Simulation summary

| compound | system | theory | remark | resistance per length (8 nm wide trench) [Ω/μm] | resistance per length (10 nm wide trench) [Ω/μm] | resistance per length (15 nm wide trench) [Ω/μm] | resistance per length (20 nm wide trench) [Ω/μm] | resistance per length (50 nm wide trench) [Ω/μm] |
|---|---|---|---|---|---|---|---|---|
| a polycrystalline fcc Ir interconnect line with no liner | trench twice as deep as wide, 295 K, diffuse walls, grains as long as the conductor is wide | PBEsol + SOC + a Boltzmann-Landauer line model | not checked against measurements; some of the line model's inputs missed their lab checks | 1270 | 697 | 242 | 117 | 13.3 |